Calculated properties

Task: estimate the r²SCAN result for a random alloy of SrZr0.25Sn0.75O3 (Pnma).
Answer: formation energy from the elements -2.77 eV atom⁻¹

Q: What does r2SCAN+rVV10 give for BiSb₃Te₃ (R3̄m, No. 166)?
A: The formation energy from the elements is -0.14 eV atom⁻¹.